First-principles data

Calculations on the band of the bend of OH bonded to Si (mixed with the Si-O stretch of OH bonded to Si; 2 modes per cell) at the reacting site after the step O-H* + Si(nPr)Cl3 → O-SiCl3* + C3H8 on OH-terminated α-cristobalite SiO$_2$(101) with 4.9 single Si-OH groups per nm² (slab model with a cell area of 1.6 nm²) with GGA-PBEsol (remark: not checked against measurements; the product may have lower forms) yield an infrared intensity per cell for polarization perpendicular to the surface of 160 km/mol.